{"compound": "C14H18Br2At2N2", "space_group": "P-1", "system": "under an applied pressure of 4.5 GPa", "method": "r2SCAN", "longest C bond length in the first coordination shell [Å]": 1.479, "dilatation ΔV/V [%]": -24.39}
{"compound": "Ga6Co5V", "space_group": "Immm", "method": "PBEsol", "electronic density of states near the Fermi level (within about 0.4 eV) [states/eV per atom]": 0.655, "spin polarization ratio near the Fermi energy [%]": 5.64, "maximum atom-resolved spin moment [μB]": 1.454}
{"compound": "AlZn2Au8", "space_group": "C2/m", "method": "LDA", "electronic density of states near the Fermi level (within about 0.4 eV) [states/eV per atom]": 0.270}
{"compound": "Pd2Ca2TeSeO12", "space_group": "C2", "method": "LDA", "remark": "doubtful", "hole conductivity effective mass (directional harmonic mean) [m₀]": 5.076}
{"compound": "Gd2Ba3Se6", "space_group": "I4/mmm", "method": "PBEsol", "E_f [eV per atom]": -1.89}
{"compound": "Ga4CuNi2Pt", "space_group": "P4mm", "method": "PBEsol", "frequency of the lowest Γ-point optical mode (negative values denote imaginary frequencies) [cm^-1]": 51.16}
{"compound": "Au9CuAg2", "space_group": "Cmmm", "method": "r2SCAN", "cell volume per atom [Å^3/atom]": 17.0}
{"compound": "C8H6Br4", "space_group": "P-1", "system": "under an applied pressure of 8 GPa", "method": "TASK", "calculated VBM–CBM gap [eV]": 3.27}
{"compound": "Pt3NiTe4", "space_group": "Fmmm", "system": "(001)-plane biaxial strain: +3%", "method": "HSE06", "electronic density of states near the Fermi level (within about 0.2 eV) [states/eV per atom]": 0.087}
{"compound": "SnBa2SeS6", "space_group": "Pmn2_1", "method": "r2SCAN", "hole conductivity effective mass (directional harmonic mean) [m₀]": 0.595}
{"compound": "Ca2CdZnSe4", "space_group": "Amm2", "method": "HSE06", "remark": "doubtful: it includes the strain energy of another functional's geometry", "ΔE vs. I-42m order [meV/atom]": 8.955}
{"compound": "CdI2-type hafnium disulfide", "system": "uniaxial strain ε = +1% along [0001]", "method": "HSE06+D3", "mean lateral strain ε_lat [%]": -0.022}